Simulation summary

We ran LDA on Ca-doped SrTiO$_{3}$ perovskite (6 Ca replacing Sr per 8 f.u.) (single SQS cell, stress σ = 0, SG P42mc, pseudocubic setting with a ≤ b ≤ c) (remark: the same calculation in r2SCAN+rVV10 missed its lab check; the perovskite cell's tilts and polarity may come from its cation order; the cell is polar, so this may be a frozen ferroelectric's response; omits the quantum motion that keeps real SrTiO3 non-polar) and found that its soft-mode frequency along a is 91 cm-1, its soft-mode frequency along b is 91 cm-1, its soft-mode frequency along c is 99 cm-1, its soft-mode share of the ionic permittivity along a is 0.47, its soft-mode share of the ionic permittivity along b is 0.47 and its soft-mode share of the ionic permittivity along c is 0.37.